| compound | system | functional | remark | log10 k<sub>f</sub>(200 °C) in s⁻¹ | log10 k<sub>f</sub>(300 °C) in s⁻¹ | log10 k<sub>f</sub>(400 °C) in s⁻¹ | log10 of the backward rate constant in site⁻¹ s⁻¹ at 300 °C and unit coverages |
|---|---|---|---|---|---|---|---|
| the reaction Me-amd* → CH3NC(CH3)NCH2* + H* on Ru(10-15) | Me-amd: N,N'-dimethylacetamidinate | harmonic transition-state theory on optB88-vdW//rev-vdW-DF2 | the same calculation in rev-vdW-DF2 missed its lab check on barriers | 6.3 | 7.5 | 8.3 | 5.5 |
| bond scission of adsorbed BH<sub>2</sub> that gives BH* and H* on molybdenum (110) | - | harmonic transition-state theory on rev-vdW-DF2 | this method missed its lab check on barriers | 9.3 | 10.0 | 10.5 | 10.6 |